Simulation summary

With DFT-LDA, we obtain for Ga2AlN3 in I-4m2, tetragonal an atomic volume of 11.1 Å³/atom.
With hybrid DFT (HSE06), we obtain for YNi2GeP in I4mm, tetragonal (constrained to the YRu2GeP lattice) a computed E_g of 0.00 eV.